tetragonal Sc₃Ir₄ (space group No. 139), NSP calculation | r2SCAN meta-GGA | formation energy per atom: -0.79 eV/atom
orthorhombic Cu₄SiO₆ (space group No. 21) | r2SCAN+U | formation energy per atom: -1.38 eV/atom
LuZrO3F (space group Pc) | r2SCAN meta-GGA | rigidity modulus: 83.8 GPa | Young modulus: 217 GPa
triclinic Zn₄HfN₄ (space group No. 1) | r2SCAN meta-GGA | calculated direct band gap: 0.91 eV
orthorhombic YInTiO₅ (space group No. 36) | r2SCAN meta-GGA | density: 5.60 g cm⁻³ | energy relative to competing phases: 99 meV per atom | cohesive energy E_c: 6.17 eV/atom
cubic Cs₃Fe₃Ru₄O₁₆ (space group No. 215) | r2SCAN+U | maximum atomic magnetic moment μ_max: 3.58 Bohr magnetons | saturation magnetisation μ_0M_s: 0.07 T | E(lowest non-FM order) − E(FM): -294 meV per magnetic atom
monoclinic CsFeSe₂ (space group No. 15) | r2SCAN meta-GGA | maximum atomic magnetic moment μ_max: 3.51 Bohr magnetons | saturation magnetisation μ_0M_s: 0.00 T | E(lowest non-FM order) − E(FM): -373 meV per magnetic atom
K4FeTe3 (space group Cmc21) | r2SCAN meta-GGA | volume per atom: 36.2 A^3/atom